When MoH2Cp adsorbed on Mo(111) is calculated with rev-vdW-DF2, the shortest Mo(adsorbate)–Mo(surface) bond length is 2.74 Å, the shortest adsorbate-to-substrate H–Mo bond distance is 1.99 Å, the maximum Mo–C bond distance in the adsorbate is 2.34 Å, the longest C–C bond in the adsorbed species is 1.43 Å and the adsorbate Mo–H bond length is 1.92 Å.
When MoNF4(ads) on β-Mo2N(001) (Mo/N-term.) is calculated with rev-vdW-DF2, the shortest Mo(adsorbate)–Mo(surface) bond length is 2.89 Å, the shortest adsorbate-to-substrate F–Mo bond distance is 2.01 Å, the shortest adsorbate-to-substrate N–Mo bond distance is 2.02 Å, the maximum Mo–F bond distance in the adsorbate is 2.33 Å and the adsorbate Mo–N bond length is 1.73 Å.